TPSS predicts that CoCdSb4 (space group P21/c) has an electronic DOS in a window of about ±0.4 eV centered on the Fermi energy of 0.650 states/eV per atom.
DFT (PBE) gives Hf1 N3 Nb1 Zr1 (space group C2, monoclinic) an electronic DOS in a window of about ±0.4 eV centered on the Fermi energy of 0.343 states/eV per atom.
DFT (PBEsol) gives Au4In4SnSb3 (space group Amm2) an electronic DOS in a window of about ±0.4 eV centered on the Fermi energy of 0.390 states/eV per atom.
DFT (PBEsol) gives Au1 Co3 (space group Pm-3m, cubic) an electronic DOS in a window of about ±0.4 eV centered on the Fermi energy of 1.091 states/eV per atom, a DOS spin polarization near EF of -75.54 % and a max. atomic spin moment ms of 1.786 Bohr magnetons.
vdW-DF-C09 gives substitutional N on the S site (site 2 of 3) in Pt2 S3 Te1 (space group P3m1, trigonal) (1 in 12) an electronic DOS in a window of about ±0.4 eV centered on the Fermi energy of 0.280 states/eV per atom.
optB88-vdW predicts that Mo1 Ta1 Te4 (space group P-6m2, hexagonal) has an electronic DOS in a window of about ±0.4 eV centered on the Fermi energy of 0.431 states/eV per atom.
r2SCAN meta-GGA gives Ge1 Ni1 Pd1 Si1 (space group Pmn2_1, orthorhombic) an electronic DOS in a window of about ±0.4 eV centered on the Fermi energy of 0.290 states/eV per atom.
DFT (PBEsol) predicts that substitutional Si on the Al site in Al2 As3 Ga1 (space group Immm, orthorhombic) (10% Si) has an electronic DOS in a window of about ±0.4 eV centered on the Fermi energy of 0.426 states/eV per atom.